DFT results

r²SCAN+rVV10 run on clean Mo(110), gain peak (mostly the antisymmetric deformation of CH3 bonded to C) in the infrared difference spectrum (after less before, reacting groups only, field normal to the surface, 20 cm-1 line width) of the step EtSH → SEt* + H* (EtSH dissociates at a bond to H), 1.1 nm² cell (remark: not checked against measurements; the product may have lower forms) finished: per-cell gain in infrared absorption intensity, given as that of one equally tall line = 2.4 km/mol
DFT-r2SCAN run on indium zinc oxide (amorphous, 1 In per 1 Zn), Zn atom (bonded to 4 O; 3.35 Å from the defect) at an O vacancy holding two H (charge 0; as two H on metals; the missing O was bonded to 4 In; nearest metals In at 2.1 Å, In at 2.1 Å, In at 2.3 Å, In at 2.5 Å and In at 3.5 Å) (remark: such values missed their lab check; a learned potential made the glass; includes a lasting rearrangement of the glass) finished: QCC C_Q for Zn-67 = 10.8 MHz, asymmetry parameter η of the electric field gradient tensor = 0.81